- Ba2PdGa2, film, in (001) orientation,, around 11 Å in thickness, indices relative to the ordered structure's axes: MVS DOS within ~0.2 eV of E_F 0.779 states/eV per atom
- SrIrRh2Ga4(10-10) [No. 166], 6.1 Å thick film: hybrid DFT (HSE06) DOS within ~0.2 eV of E_F 0.418 states/eV per atom
- Nb6Mo5Co(001) [No. 71], 6.7 Å thick film: DFT (r2SCAN) DOS within ~0.2 eV of E_F 1.036 states/eV per atom, spin polarization near the Fermi level -2.12 %, largest local magnetic moment (spin contribution) 1.753 μB
- Pd5Ni(110) [No. 123], 7.7 Å thick film: HISS DOS within ~0.2 eV of E_F 0.285 states/eV per atom, spin polarization near the Fermi level -15.13 %, largest local magnetic moment (spin contribution) 1.611 μB
- V4Cr [R-3m], (10-11) surface, 6.9 Å film: DFT (LDA) DOS within ~0.2 eV of E_F 1.323 states/eV per atom
- Mg3La3Pt2Pd(10-10) [No. 189], 13.2 Å thick film: hybrid DFT (HSE06) DOS within ~0.2 eV of E_F 0.649 states/eV per atom
- V4Co5(100) [No. 139], 7.6 Å thick film: GAM DOS within ~0.2 eV of E_F 1.269 states/eV per atom
- MnFe2PdNi2(110) [No. 99], 3.7 Å thick film: DFT (PBEsol) DOS within ~0.2 eV of E_F 0.977 states/eV per atom, largest local magnetic moment (spin contribution) 3.914 μB
- Zr2NbIn [No. 123]: DFT (r2SCAN) DOS within ~0.2 eV of E_F 0.960 states/eV per atom, average band velocity magnitude at E_F 3.600 10⁵ m/s
- SrGaSi [No. 187]: TASK DOS within ~0.2 eV of E_F 0.283 states/eV per atom, average band velocity magnitude at E_F 7.217 10⁵ m/s
- Ba2Mg3Pt2 [No. 12]: DFT (r2SCAN) DOS within ~0.2 eV of E_F 0.453 states/eV per atom
- Fe2Co2Ni(11-20) [No. 160], 4.9 Å thick film: DFT (PBEsol) DOS within ~0.2 eV of E_F 1.218 states/eV per atom, spin polarization near the Fermi level -70.33 %, largest local magnetic moment (spin contribution) 2.929 μB
- TiFePt2(100) [No. 139], 3.8 Å thick film: DFT (r2SCAN) (remark: doubtful) DOS within ~0.2 eV of E_F 0.871 states/eV per atom, spin polarization near the Fermi level -43.13 %, largest local magnetic moment (spin contribution) 3.317 μB
- Co4PdNi [Amm2], (110) surface, 5.4 Å film: hybrid DFT (HSE06) (remark: doubtful: the cells may be in different spin or electronic states, so their differences needn't come from the stated change) DOS within ~0.2 eV of E_F 0.220 states/eV per atom, spin polarization near the Fermi level -5.46 %, largest local magnetic moment (spin contribution) 2.325 μB
- Ti4Fe(100) [No. 87], 3.5 Å thick film: hybrid DFT (HSE06) DOS within ~0.2 eV of E_F 0.831 states/eV per atom
- ZrRuRhGa [No. 216]: SCAN+rVV10 DOS within ~0.2 eV of E_F 0.084 states/eV per atom
- MnFe3Ni [No. 160]: DFT (r2SCAN) DOS within ~0.2 eV of E_F 0.868 states/eV per atom, spin polarization near the Fermi level -33.26 %, largest local magnetic moment (spin contribution) 2.713 μB
- YAuAgIn(110) [No. 216], 9.7 Å thick film: r2SCAN+rVV10 DOS within ~0.2 eV of E_F 0.506 states/eV per atom
- Ni2Sn3(0001) [No. 167], 10.9 Å thick film: HSEsol DOS within ~0.2 eV of E_F 0.455 states/eV per atom
- Sr2LaAg6 [No. 191]: HISS DOS within ~0.2 eV of E_F 0.428 states/eV per atom
- Ti6CoSe2(10-10) [No. 189], 17.8 Å thick film: DFT (PBEsol) DOS within ~0.2 eV of E_F 0.853 states/eV per atom, spin polarization near the Fermi level 5.10 %, largest local magnetic moment (spin contribution) 0.465 μB
- Pt3GeBi5 [No. 157]: DFT (r2SCAN) (remark: doubtful) DOS within ~0.2 eV of E_F 0.458 states/eV per atom
- Y3Ag3Si2Ge(10-10) [No. 189], 18.1 Å thick film: MS-PBEl DOS within ~0.2 eV of E_F 0.230 states/eV per atom
- MgZr2Au3, (101) film, about 12 Å thick ({301} on the underlying tetragonal axes): BLYP DOS within ~0.2 eV of E_F 0.821 states/eV per atom